Calculated properties

When SnTiSrBaO6 (Pmmm) is calculated with DFT (LDA) (remark: doubtful: it includes the strain energy of another functional's geometry), the ΔE_mix vs. P4/mmm Ba2TiSnO6 and P4/mmm Sr2TiSnO6 is 2.644 meV per atom.